Simulation summary

RPBE on rescaled r2SCAN geometries predicts that a freestanding 3.94-nm-thick (0001)-oriented thin film of Ti (#194) (17-atomic-layer film with current flowing along [1-100] at 300 K) (remark: not checked against measurements; functionals differ widely on its moments) has a ballistic conductance per unit width of 30.4 G₀/nm, a conductance per unit cross-section in the ballistic limit of 0.592 ×10¹⁵ S/m², a specific ballistic conductance (G/A) divided by its bulk value of 0.984, a (σ/τ)/(σ/τ)_bulk at equal constant τ of 0.884 and a relative contribution of the majority spin channel to the total ballistic conductance of 51 %.
r2SCAN gives a freestanding 1.82-nm-thick (001)-oriented thin film of HfSi2 (#63) (10-atomic-layer film with current flowing along [1-10] at 300 K) (remark: not checked against measurements) a ballistic conductance per unit width of 4.44 G₀/nm, a conductance per unit cross-section in the ballistic limit of 0.189 ×10¹⁵ S/m², a specific ballistic conductance (G/A) divided by its bulk value of 0.779 and a (σ/τ)/(σ/τ)_bulk at equal constant τ of 0.550.
PBEsol on rescaled r2SCAN geometries gives a freestanding 0.5-nm-thick (100)-oriented thin film of Al2Sc (#227) (5-layer slab, both surfaces Al-terminated, T = 300 K, transport along the higher-conductance in-plane <110> direction) (remark: not checked against measurements) a ballistic conductance per unit width of 3.37 G₀/nm, a conductance per unit cross-section in the ballistic limit of 0.521 ×10¹⁵ S/m², a specific ballistic conductance (G/A) divided by its bulk value of 0.956 and a (σ/τ)/(σ/τ)_bulk at equal constant τ of 1.55.
r2SCAN gives a freestanding 5.01-nm-thick (100)-oriented thin film of Ir (#225) (26-atomic-layer film with current flowing along [011] at 300 K) (remark: not checked against measurements) a width-normalized ballistic conductance at ΔE_F = -0.2 eV of 104 G₀/nm, a width-normalized ballistic conductance at ΔE_F = -0.1 eV of 104 G₀/nm, a width-normalized ballistic conductance at ΔE_F = +0.1 eV of 109 G₀/nm and a width-normalized ballistic conductance at ΔE_F = +0.2 eV of 111 G₀/nm.
RPBE on rescaled r2SCAN geometries predicts that a free-standing 0.65 nm thick (0001) film of Os (P63/mmc) (3 atomic layers, with 7.7 O atoms/nm² adsorbed in an ordered layer on the top face, 300 K, current along [1-100]) (remark: not checked against measurements) has a width-normalized ballistic conductance at ΔE_F = -0.2 eV of 9.53 G₀/nm, a width-normalized ballistic conductance at ΔE_F = -0.1 eV of 9.25 G₀/nm, a width-normalized ballistic conductance at ΔE_F = +0.1 eV of 9.04 G₀/nm and a width-normalized ballistic conductance at ΔE_F = +0.2 eV of 8.65 G₀/nm.
r2SCAN gives a freestanding 1.14-nm-thick (001)-oriented thin film of TaP (#109) (8 atomic layers thick, inequivalent surfaces, Ta-terminated top covered by an ordered nitrogen overlayer at 9 atoms nm⁻², T = 300 K, current ∥ the less conductive in-plane ⟨100⟩ axis) (remark: not checked against measurements) a width-normalized ballistic conductance at ΔE_F = -0.2 eV of 7.11 G₀/nm, a width-normalized ballistic conductance at ΔE_F = -0.1 eV of 6.36 G₀/nm, a width-normalized ballistic conductance at ΔE_F = +0.1 eV of 3.54 G₀/nm and a width-normalized ballistic conductance at ΔE_F = +0.2 eV of 2.90 G₀/nm.
RPBE on rescaled r2SCAN geometries gives a freestanding 1.22-nm-thick (112)-oriented thin film of Pt2Si (#139) (6-atomic-layer film with current flowing along [11-1] at 300 K) (remark: not checked against measurements) a width-normalized ballistic conductance at ΔE_F = -0.2 eV of 9.16 G₀/nm, a width-normalized ballistic conductance at ΔE_F = -0.1 eV of 8.77 G₀/nm, a width-normalized ballistic conductance at ΔE_F = +0.1 eV of 8.38 G₀/nm and a width-normalized ballistic conductance at ΔE_F = +0.2 eV of 10.6 G₀/nm.
r2SCAN gives a freestanding 1.85-nm-thick (111)-oriented thin film of TiAl (#123) (slab of 8 atomic layers, T = 300 K, current in the [1-10] direction, Miller indices based on the 4-atom cell) (remark: not checked against measurements; a lower magnetic state may have been missed; magnetic here, unlike the bulk, perhaps spuriously; functionals differ widely on its moments) a ballistic conductance per unit width of 9.91 G₀/nm, a conductance per unit cross-section in the ballistic limit of 0.415 ×10¹⁵ S/m², a specific ballistic conductance (G/A) divided by its bulk value of 0.493, a (σ/τ)/(σ/τ)_bulk at equal constant τ of 0.350 and a relative contribution of the majority spin channel to the total ballistic conductance of 39 %.
PBEsol + non-self-consistent spin-orbit coupling on rescaled r2SCAN geometries gives a freestanding 0.39-nm-thick (001)-oriented thin film of W2N (#141) (6 atomic planes thick, symmetric W-terminated slab cut 0.14 Å above the nearest underlying N layer, at 300 K, I ∥ the poorer-conducting in-plane <100> axis) (remark: not checked against measurements) a width-normalized ballistic conductance at ΔE_F = -0.2 eV of 1.90 G₀/nm, a width-normalized ballistic conductance at ΔE_F = -0.1 eV of 1.06 G₀/nm, a width-normalized ballistic conductance at ΔE_F = +0.1 eV of 2.17 G₀/nm and a width-normalized ballistic conductance at ΔE_F = +0.2 eV of 2.39 G₀/nm.
r2SCAN gives a free-standing 3.99 nm thick (110) film of Nb (Im-3m) (17 atomic layers, 300 K, current along [001]) (remark: not checked against measurements; a lower magnetic state may have been missed) a width-normalized ballistic conductance at ΔE_F = -0.2 eV of 97.5 G₀/nm, a width-normalized ballistic conductance at ΔE_F = -0.1 eV of 94.3 G₀/nm, a width-normalized ballistic conductance at ΔE_F = +0.1 eV of 83.8 G₀/nm and a width-normalized ballistic conductance at ΔE_F = +0.2 eV of 78.1 G₀/nm.
PBEsol + non-self-consistent spin-orbit coupling on rescaled r2SCAN geometries gives a freestanding 3.09-nm-thick (100)-oriented thin film of OsSi (#221) (21 atomic layers, Si-terminated on both sides, T = 300 K, transport along [010]) (remark: not checked against measurements; functionals differ widely on its moments; run without spin, though it may be magnetic) a width-normalized ballistic conductance at ΔE_F = -0.2 eV of 20.1 G₀/nm, a width-normalized ballistic conductance at ΔE_F = -0.1 eV of 19.0 G₀/nm, a width-normalized ballistic conductance at ΔE_F = +0.1 eV of 16.9 G₀/nm and a width-normalized ballistic conductance at ΔE_F = +0.2 eV of 15.8 G₀/nm.
r2SCAN predicts that a freestanding 0.49-nm-thick (0001)-oriented thin film of Ta2N (#164) (slab of 3 atomic planes cleaved to leave Ta 1.26 Å above the underlying N plane on each face, conduction along [1-100] at 300 K) (remark: not checked against measurements) has a ballistic conductance per unit width of 5.98 G₀/nm, a conductance per unit cross-section in the ballistic limit of 0.946 ×10¹⁵ S/m², a specific ballistic conductance (G/A) divided by its bulk value of 1.34 and a (σ/τ)/(σ/τ)_bulk at equal constant τ of 1.26.
PBEsol on rescaled r2SCAN geometries predicts that a free-standing 1.24 nm thick (010) film of TiSi2 (Fddd) (with a the shortest axis and c the longest, 18 atomic layers, both faces Si-terminated and cut 0.72 Å above the next Ti layer, with 4.9 Cl atoms/nm² adsorbed in an ordered layer on the top face, 300 K, current along [10-1]) (remark: not checked against measurements) has a ballistic conductance per unit width of 5.71 G₀/nm, a conductance per unit cross-section in the ballistic limit of 0.360 ×10¹⁵ S/m², a specific ballistic conductance (G/A) divided by its bulk value of 0.615, a (σ/τ)/(σ/τ)_bulk at equal constant τ of 0.389 and a G_bal/G_bal,clean along the same crystal direction of 0.781.
PBEsol on rescaled r2SCAN geometries predicts that a freestanding 1.69-nm-thick (111)-oriented thin film of HfN (#225) (13 atomic layers, Hf-terminated on both sides, T = 300 K, transport along [10-1]) (remark: not checked against measurements; functionals differ widely on its moments) has a width-normalized ballistic conductance at ΔE_F = -0.2 eV of 15.8 G₀/nm, a width-normalized ballistic conductance at ΔE_F = -0.1 eV of 16.9 G₀/nm, a width-normalized ballistic conductance at ΔE_F = +0.1 eV of 18.3 G₀/nm and a width-normalized ballistic conductance at ΔE_F = +0.2 eV of 16.6 G₀/nm.
r2SCAN predicts that a freestanding 0.46-nm-thick (10-10)-oriented thin film of Al3Ir (#194) (4 atomic layers, Al-terminated on both sides, T = 300 K, transport along [0001]) (remark: not checked against measurements; partly reconstructed from the ideal cut) has a ballistic conductance per unit width of 3.81 G₀/nm, a conductance per unit cross-section in the ballistic limit of 0.640 ×10¹⁵ S/m², a specific ballistic conductance (G/A) divided by its bulk value of 1.92 and a (σ/τ)/(σ/τ)_bulk at equal constant τ of 2.07.
RPBE on rescaled r2SCAN geometries gives a freestanding 0.71-nm-thick (111)-oriented thin film of Al3Sc (#221) (3-atomic-layer film with current flowing along [1-21] at 300 K) (remark: not checked against measurements; very sensitive to the Fermi level) a ballistic conductance per unit width of 2.73 G₀/nm, a conductance per unit cross-section in the ballistic limit of 0.295 ×10¹⁵ S/m², a specific ballistic conductance (G/A) divided by its bulk value of 0.531 and a (σ/τ)/(σ/τ)_bulk at equal constant τ of 0.199.
PBEsol + non-self-consistent spin-orbit coupling on rescaled r2SCAN geometries gives a free-standing 0.17 nm thick (010) film of PdSi (Pnma) (1 atomic layer, 300 K, current along [001]) (remark: not checked against measurements; as cut, the layer is separate chains rather than a bonded sheet; partly reconstructed from the ideal cut) a width-normalized ballistic conductance at ΔE_F = -0.2 eV of 2.72 G₀/nm, a width-normalized ballistic conductance at ΔE_F = -0.1 eV of 2.57 G₀/nm, a width-normalized ballistic conductance at ΔE_F = +0.1 eV of 1.41 G₀/nm and a width-normalized ballistic conductance at ΔE_F = +0.2 eV of 0.897 G₀/nm.
RPBE on rescaled r2SCAN geometries predicts that a freestanding 1.3-nm-thick (0001)-oriented thin film of TaN (#187) (9 atomic layers, Ta-terminated on both sides, ordered Cl adlayer of 6.7 atoms/nm² on the top surface, T = 300 K, transport along [11-20]) (remark: not checked against measurements; a slightly lower magnetic state may exist; the adsorbed atoms are so close that they probably repel and overlap) has a ballistic conductance per unit width of 4.70 G₀/nm, a conductance per unit cross-section in the ballistic limit of 0.278 ×10¹⁵ S/m², a specific ballistic conductance (G/A) divided by its bulk value of 6.73 and a (σ/τ)/(σ/τ)_bulk at equal constant τ of 5.58.
PBEsol on rescaled r2SCAN geometries predicts that a freestanding 2.99-nm-thick (0001)-oriented thin film of Ru (#194) (14 layers of atoms, upper face decorated with ordered hydrogen adatoms (7.9 nm⁻²), J ∥ [1-100], T = 300 K) (remark: not checked against measurements) has a ballistic conductance per unit width of 54.3 G₀/nm, a conductance per unit cross-section in the ballistic limit of 1.42 ×10¹⁵ S/m², a specific ballistic conductance (G/A) divided by its bulk value of 1.00, a (σ/τ)/(σ/τ)_bulk at equal constant τ of 0.837 and a G_bal/G_bal,clean along the same crystal direction of 0.958.
PBEsol on rescaled r2SCAN geometries gives a freestanding 1.37-nm-thick (112)-oriented thin film of Al3Ti (#139) (D0₂₂ structure, 6 atomic layers, 300 K, current along [11-1]) (remark: not checked against measurements; functionals differ widely on its moments) a width-normalized ballistic conductance at ΔE_F = -0.2 eV of 8.33 G₀/nm, a width-normalized ballistic conductance at ΔE_F = -0.1 eV of 7.22 G₀/nm, a width-normalized ballistic conductance at ΔE_F = +0.1 eV of 7.24 G₀/nm and a width-normalized ballistic conductance at ΔE_F = +0.2 eV of 5.87 G₀/nm.
PBEsol on rescaled r2SCAN geometries predicts that a freestanding 4.88-nm-thick (100)-oriented thin film of PtAl (#198) (slab of 40 atomic layers ending in Al/Pt on each side, both truncated 0.92 Å above the next Al/Pt plane, 300 K, current flow along the in-plane <100> axis of higher conductance) (remark: not checked against measurements) has a width-normalized ballistic conductance at ΔE_F = -0.2 eV of 19.6 G₀/nm, a width-normalized ballistic conductance at ΔE_F = -0.1 eV of 14.4 G₀/nm, a width-normalized ballistic conductance at ΔE_F = +0.1 eV of 10.5 G₀/nm and a width-normalized ballistic conductance at ΔE_F = +0.2 eV of 11.5 G₀/nm.
r2SCAN on rescaled PBEsol geometries gives a freestanding 1.13-nm-thick (111)-oriented thin film of Pt (#225) (5 layers of atoms, upper face decorated with ordered fluorine adatoms (7.5 nm⁻²), J ∥ [1-21], T = 300 K) (remark: not checked against measurements) a ballistic conductance per unit width of 22.2 G₀/nm, a conductance per unit cross-section in the ballistic limit of 1.51 ×10¹⁵ S/m², a specific ballistic conductance (G/A) divided by its bulk value of 0.733, a (σ/τ)/(σ/τ)_bulk at equal constant τ of 0.500 and a G_bal/G_bal,clean along the same crystal direction of 0.849.